First-principles data

compound & space group & system & method & maximum single-axis long-lived local moment of the paramagnetic phase from DMFT [μB] & largest instantaneous local magnetic moment along one axis from DMFT [μB] \\
\hline
CuSiO$_3$ & Pmma & double counting: following, bands: r2scan, kelvin: 600 & r2SCAN+DMFT at 600 K, paramagnetic & 0.87 & 0.94 \\